crystal & symmetry & case & theory & remark & result \\
\hline
wurtzite GaN & P63mc & B migration by the interstitial mechanism, path: the lowest for long-range travel within one plane, charge +1 & DFT-r2SCAN & not checked against measurements & migration barrier 1.41 eV \\
Pt at the coincidence interface of Cu(111) with Ru(0001) & - & most stable site, one solute atom per 0.72 nm², matched at 13:12 surface cells, rotated by 16.1°, Ru strained by -2.7% and -2.7% & DFT-r2SCAN & an idealized interface, with no sites tried inside the Ru & shortest Pt-Cu distance from the solute 2.55 Å; Bader charge of the Pt solute -0.74 e; Voronoi volume of the Pt solute 12.1 Å³ \\